When (110) cleavage of TaC (tantalum(IV) carbide) [Fm-3m] (cut between atomic planes 1.58 Å apart, with Ta and C outermost on both sides) is calculated with r²SCAN+rVV10 on r²SCAN geometries (remark: not checked against measurements; r2SCAN probably overstates the clean faces' magnetism), the unrelaxed work of separation (both surfaces combined) is 8.54 J/m² and the critical stress σc for rigid cleavage, estimated at the r²SCAN peak-stress opening is 55.2 GPa.
We ran DFT-PBEsol on the fcc Cu(111) / about 10 Å of melt-quenched Ta2N / fcc Cu(111) junction (the lowest in energy of 3 small samples, listed from the bottom up, close-packed rows parallel, the two leads twinned) (remark: the same calculation in r2SCAN missed its lab check; a learned potential made the glass) and found that its W_sep,rigid at the weakest cut is 3.08 J/m², its relaxed work of separation at the weakest unrelaxed cut is 2.87 J/m², its rigid work of adhesion of the bottom Cu/Ta2N interface is 3.89 J/m² and its unrelaxed work of separation of the Ta2N/upper Cu interface is 3.65 J/m².
We ran RPBE on the body-centred cubic W(110) / melt-quenched W2N / body-centred cubic W(110) structure with a W2N thickness near 10 Å (the lowest in energy of 3 small samples, listed from the bottom up, close-packed rows parallel) (remark: the same calculation in r2SCAN missed its lab check; a learned potential made the glass; the film has reacted with the leads) and found that its W_sep,rigid at the weakest cut is 4.77 J/m², its relaxed work of separation at the weakest unrelaxed cut is 2.39 J/m², its rigid work of adhesion of the bottom W/W2N interface is 5.59 J/m² and its unrelaxed work of separation of the W2N/upper W interface is 6.00 J/m².
We ran DFT-PBEsol on the hcp Ru(0001) / about 5 Å of melt-quenched TiN / hcp Ru(0001) junction (the lowest in energy of 3 small samples, listed from the bottom up, close-packed rows parallel) (remark: the same calculation in r2SCAN missed its lab check; a learned potential made the glass; the film has reacted with the leads) and found that its W_sep,rigid at the weakest cut is 4.55 J/m², its relaxed work of separation at the weakest unrelaxed cut is 3.55 J/m², its rigid work of adhesion of the bottom Ru/TiN interface is 4.55 J/m² and its unrelaxed work of separation of the TiN/upper Ru interface is 4.95 J/m².
When the C11b MoSi2(110) / about 5 Å of melt-quenched TaN / C11b MoSi2(110) junction (the lowest in energy of 3 small samples, listed from the bottom up, close-packed rows parallel) is calculated with DFT-PBEsol (remark: the same calculation in r2SCAN missed its lab check; a learned potential made the glass), the W_sep,rigid at the weakest cut is 3.99 J/m², the relaxed work of separation at the weakest unrelaxed cut is 2.61 J/m², the rigid work of separation (between the lower MoSi2 and the TaN) is 4.57 J/m² and the rigid work of separation (between the TaN and the upper MoSi2) is 3.99 J/m².
When a ~10 Å melt-quenched Ta2N barrier between hcp Ru(0001) contacts (the lowest in energy of 3 small samples, listed from the bottom up, close-packed rows parallel) is calculated with RPBE (remark: the same calculation in r2SCAN missed its lab check; a learned potential made the glass; the film is partly ordered), the W_sep,rigid at the weakest cut is 3.99 J/m², the relaxed work of separation at the weakest unrelaxed cut is 2.94 J/m², the rigid work of adhesion of the bottom Ru/Ta2N interface is 4.70 J/m² and the unrelaxed work of separation of the Ta2N/upper Ru interface is 4.51 J/m².
We ran r²SCAN+rVV10 on r²SCAN geometries on (211) cleavage of Si (elemental silicon) [Fd-3m] (a cut that shares one atomic plane's atoms between the two sides) (remark: not checked against measurements; this cut was chosen for its relaxed work, and a flat one may break fewer bonds) and found that its unrelaxed work of separation (both surfaces combined) is 4.49 J/m² and its critical stress σc for rigid cleavage, estimated at the r²SCAN peak-stress opening is 26.0 GPa.
When the C11b MoSi2(110) / about 5 Å of melt-quenched TiN / C11b MoSi2(110) junction (mean of 3 small samples, listed from the bottom up, close-packed rows parallel) is calculated with DFT-r2SCAN (remark: this method missed its lab check; a learned potential made the glass; the film has reacted with the leads), the W_sep,rigid at the weakest cut is 2.95 J/m² and the relaxed work of separation at the weakest unrelaxed cut is 2.07 J/m².
We ran DFT-r2SCAN on the C54 TiSi2(001) / about 10 Å of melt-quenched TaN / C54 TiSi2(001) junction (the lowest in energy of 3 small samples, listed from the bottom up, close-packed rows parallel, with a the shortest axis and c the longest) (remark: this method missed its lab check; a learned potential made the glass; it has moments that may be an artifact) and found that its W_sep,rigid at the weakest cut is 3.71 J/m², its rigid work of separation (between the lower TiSi2 and the TaN) is 4.25 J/m² and its rigid work of separation (between the TaN and the upper TiSi2) is 4.20 J/m².
We ran RPBE on rescaled r²SCAN geometries on cleavage on the (10-10) plane of Zn [P63/mmc] (cut between atomic planes 1.51 Å apart) (remark: not checked against measurements) and found that its unrelaxed work of separation (both surfaces combined) is 1.373 J/m² and its critical stress σc for rigid cleavage, estimated at the r²SCAN peak-stress opening is 11.0 GPa.
We ran PBEsol on rescaled r²SCAN geometries on (0001) cleavage of Si3N4 (trisilicon tetranitride) [P63/m] (β-Si3N4-type structure, cut between atomic planes 1.45 Å apart, with Si and N outermost on both sides) (remark: not checked against measurements) and found that its unrelaxed work of separation (both surfaces combined) is 7.21 J/m² and its critical stress σc for rigid cleavage, estimated at the r²SCAN peak-stress opening is 58.6 GPa.
When cleavage on the (01-12) plane of Bi [R-3m] (A7 structure, cut between atomic planes 3.07 Å apart) is calculated with PBEsol on rescaled r²SCAN geometries (remark: not checked against measurements), the unrelaxed work of separation (both surfaces combined) is 0.908 J/m² and the critical stress σc for rigid cleavage, estimated at the r²SCAN peak-stress opening is 6.71 GPa.